Simulation summary

a free-standing (110) film of 5 cation layers cut from cubic (Fm-3m) HfO2, bare, held to its symmetry by PBEsol on r2SCAN+rVV10 geometries (remark: not checked against measurements; keeps its phase only while its symmetry is held) → surface energy (mean of both faces) 1.62 J/m², ΔE_tot w.r.t. the bulk P21/c phase 929.0 meV per cation, absolute difference in E_vac between the top and bottom surfaces 0.00 eV
slab model of the monoclinic ZrO2 (100) surface (P21/c, free-standing, 6 cation layers), in-plane lattice relaxed, with areas as cut, bare by LDA on r2SCAN+rVV10 geometries (remark: not checked against measurements) → surface energy (mean of both faces) 1.82 J/m², ΔE_tot w.r.t. the bulk P21/c phase 523.3 meV per cation, absolute difference in E_vac between the top and bottom surfaces 0.00 eV
freestanding (100)-oriented film of rocksalt MgO (Fm-3m, 8 cation layers thick), 2×2 cell, with 1 × (O replaced by 2 F) on each face per 35 Å² cell by one-shot HSE06 on r2SCAN+rVV10 orbitals and geometries (remark: not checked against measurements) → surface energy (mean of both faces, relative to the crystal and free HF and H2O at 0 K) 0.44 J/m², energy relative to the bulk rock salt (Fm-3m) phase and free HF and H2O at 0 K 60.6 meV per cation, ΔE per O → 2 F exchange vs. the bare slab (HF in, H2O out, negative if favorable) -1.176 eV, shift in bulk-based ionization potential from the bare-slab value (averaged over both surfaces) 1.57 eV
ScAl3(211) surface (Pm-3m), outer planes as cut: AlSc/Al2/AlSc/Al2 at depths of 0.0/0.8/1.7/2.5 Å by rev-vdW-DF2 (remark: not checked against measurements) → surface energy (at mid-range chemical potentials) 1.56 J/m², surface energy (Al-poor limit) 1.48 J/m², surface energy (Al-rich limit) 1.65 J/m²
unsupported (001) nanosheet comprising 8 cationic layers of orthorhombic Pca21-Hf0.5Zr0.5O2, polar axis c, Hf and Zr in alternate planes, with 1 × (F⁻ added on the positive face and O replaced by F on the negative face) per 26 Å² cell by r2SCAN+rVV10 (remark: not checked against measurements) → surface energy (mean of both faces, relative to the crystal and free HF and H2O at 0 K) 1.27 J/m², E_form referenced to monoclinic P21/c bulk and free molecular HF and H2O at 0 K 301.9 meV per cation, E(parent bulk) − E(monoclinic P21/c bulk) 39.3 meV per cation, vacuum level on the side the polarization points toward minus that on the opposite side -0.79 eV
HfSi(101) surface (Pnma), outer planes as cut: Si/HfSi/Hf/Hf at depths of 0.0/0.4/1.5/1.9 Å, axes: 6.9 × 3.8 × 5.2 Å by optB88-vdW//rev-vdW-DF2 (remark: not checked against measurements) → surface energy 2.22 J/m²
TiAl3(101) surface (I4/mmm), outer planes as cut: Ti/Al/Al/Al at depths of 0.0/0.9/1.8/2.6 Å, axes: 3.8 × 3.8 × 8.6 Å by r2SCAN+rVV10//rev-vdW-DF2 (remark: not checked against measurements) → surface energy (at mid-range chemical potentials) 2.97 J/m²
a free-standing (100) film of 9 cation layers cut from rock salt (Fm-3m) AlN, bare by LDA on r2SCAN+rVV10 geometries (remark: not checked against measurements) → surface energy (mean of both faces) 1.71 J/m², energy referenced to the bulk hexagonal wurtzite (P63mc) crystal 380.6 meV per cation, energy of the crystal that it was cut from relative to the bulk wurtzite (P63mc) phase 188.1 meV per cation, absolute difference in E_vac between the top and bottom surfaces 0.00 eV